DFT results

We ran r2SCAN on La2AgO (Cmcm, #63) and found that its states at Fermi level is 0.67 per eV per atom and its unenhanced Sommerfeld coefficient is 6.32 mJ/(mol K²).
We ran r2SCAN on Ba2Ag (Pnma, #62) and found that its states at Fermi level is 0.78 per eV per atom and its unenhanced Sommerfeld coefficient is 5.49 mJ/(mol K²).
When ZrFeRuSn (F-43m, #216) is calculated with r2SCAN, the states at Fermi level is 0.49 per eV per atom and the unenhanced Sommerfeld coefficient is 4.60 mJ/(mol K²).
We ran r2SCAN+rVV10 on Ca2PdAl (R3m, #160) and found that its states at Fermi level is 0.59 per eV per atom and its unenhanced Sommerfeld coefficient is 5.60 mJ/(mol K²).
We ran r2SCAN on PdV4S8 (I-4m2, #119) and found that its states at Fermi level is 0.19 per eV per atom and its unenhanced Sommerfeld coefficient is 5.7 mJ/(mol K²).
We ran r2SCAN on Ba8Sn2Sb (C2/m, #12) and found that its states at Fermi level is 0.29 per eV per atom and its unenhanced Sommerfeld coefficient is 7.6 mJ/(mol K²).
When Y3RuSi3 (C2/m, #12) is calculated with r2SCAN, the states at Fermi level is 0.46 per eV per atom and the unenhanced Sommerfeld coefficient is 7.49 mJ/(mol K²).
We ran r2SCAN+U on CuMnFe4O8 (F-43m, #216) and found that its states at Fermi level is 0.07 per eV per atom and its unenhanced Sommerfeld coefficient is 2.4 mJ/(mol K²).
We ran r2SCAN+rVV10 on Ba2Rh2Zn (R-3m, #166) and found that its states at Fermi level is 0.60 per eV per atom and its unenhanced Sommerfeld coefficient is 7.15 mJ/(mol K²).